Simulation summary

We ran r2SCAN meta-GGA on GaAl2N3 (C222) (+1% biaxial strain in the (100) plane) and found that its longest distance from N to its first shell of neighbours is 1.959 Å and its strain normal to the (100) plane is -1.120 %. We ran r2SCAN meta-GGA on KNaH4N2 (Pm) (under an applied pressure of 4.5 GPa) and found that its longest distance from N to its first shell of neighbours is 1.022 Å and its change in volume is -18.59 %.